Computed values

When Cu1 In1 P4 Sn2 (space group I-4) (temperature: 300) is calculated with r²SCAN, the lattice thermal conductivity in its best direction at 300 K by the Boltzmann equation in r2SCAN is 32.80 W/(m K), the lattice thermal conductivity in its worst direction at 300 K by the Boltzmann equation in r2SCAN is 31.41 W/(m K), the ratio of the best direction's lattice thermal conductivity to the worst's at 300 K by the Boltzmann equation in r2SCAN is 1.04, the mean lattice thermal conductivity with one isotope of each element at 300 K by the Boltzmann equation in r2SCAN is 34.76 W/(m K), the mean width of the phonons, as a share of their frequency, at 300 K by the Boltzmann equation in r2SCAN is 0.6 % and the share of the lattice thermal conductivity that is tunnelling between modes at 300 K by the Boltzmann equation in r2SCAN is 0.0 %.

We ran r²SCAN+rVV10 on Ba1 S2 Se1 (space group P-421m) and found that its volume is 25.4 Å³ per atom.